Task: estimate the SOGGA result for a (110) film of Co3Pt2Al (about 8 Å thick ({110} on the underlying tetragonal axes), with Cu for the outermost Al).
Answer: average DOS within approximately ±0.2 eV of the Fermi level 1.406 states/eV per atom, spin polarisation of the electronic states near the Fermi level -61.64 % and largest local spin magnetic moment μ_spin 1.981 μ_B

Task: estimate the PET-OMat-S (machine-learned potential) result for the tetragonal AlN (110) surface in #136 (16.8 Å slab).
Answer: surface energy per unit area 2.28 J m⁻²

Q: What does MACE-MPA-0 (machine-learned potential) give for a neutral missing aluminum atom (V_Al) (next to 1 As and 3 Sb) in rhombohedral In4Al3As4Sb3 in #160 (42-atom simulation cell, with respect to the elemental phases)?
A: The energy of formation is 1.98 eV.

Q: What does PBEsol give for the hexagonal CrRh3 (11-20) surface in #187 (6.6 Å slab)?
A: The surface energy per unit area is 3.05 J m⁻².

Task: estimate the rVV10 result for monoclinic TiSn3SAsSe6 in #8 (far configuration).
Answer: cell length a 14.14 Å, unit cell dimension b 7.863 Å, lattice constant c 12.76 Å and closest separation of the As atom pair 4.709 Å

Task: estimate the OFR2 result for phosphorus on the arsenic site (P_As) (next to 6 Hf) in trigonal Hf3ZrBi2As2 in #156 (1-in-8 replacement).
Answer: average DOS within approximately ±0.4 eV of the Fermi level 0.319 states/eV per atom

Q: What does r2SCAN+SOC give for the hexagonal ScZnIn (10-10) surface in #189 (13.1 Å slab)?
A: The WF is 3.99 eV.

Q: What does PBEsol give for vanadium on the titanium site (site 1 of 4) in tetragonal Ti4ZnAl11 in #99 (25% V doping)?
A: The average DOS within approximately ±0.4 eV of the Fermi level is 0.409 states/eV per atom.

Q: What does optPBE-vdW give for the rhombohedral Mg2LaZn2Sn2 (11-20) surface in #166 (11.7 Å slab)?
A: The WF is 3.85 eV.

Q: What does HSE06+D3(BJ) give for a sheet of rhombohedral ZrTeHI in #160 (2-layer stack)?
A: The calculated band gap E_g is 1.11 eV.

Task: estimate the r2SCAN result for a (001) film of Ti2Rh3 (t ≈ 8 Å, outermost Rh atoms replaced with Co) (remark: doubtful).
Answer: net magnetization 0.23 Bohr magnetons per atom

Q: What does r2SCAN give for the cubic MgTaRu2 (110) surface in #225 (4.4 Å slab)?
A: The mean nearest-neighbour distance is 2.535 Å, the vertical distance between the film's topmost and bottommost nuclei is 2.918 Å and the shortest nearest-neighbor distance is 2.459 Å.

Q: What does PBEsol give for rhombohedral SbAsP6 in #146?
A: The hole effective mass (harmonic mean over directions) is 0.389 m0, the G_H is 17.18 GPa, the polycrystalline Young's modulus (Hill) is 45.05 GPa, the C11 is 73.02 GPa, the C12 is 37.36 GPa and the C13 is 29.63 GPa.

Task: estimate the HSE06 result for the rhombohedral MgPd6Ga8 (10-11) surface in #148 (11.8 Å slab) (remark: doubtful: it includes the strain energy of another functional's geometry).
Answer: surface energy per unit area 1.27 J m⁻²

Q: What does rigid-ion Morse (force field) give for trigonal Ti2SnO6 in #162?
A: The bulk elastic modulus is 211 GPa.

Task: estimate the r2SCAN+rVV10 result for cubic Cr23C6 in #225.
Answer: heat of formation 0.09 eV/atom
Experimentally, Cr23C6 (Fm-3m) has a formation enthalpy of -0.117 eV/atom (298 K).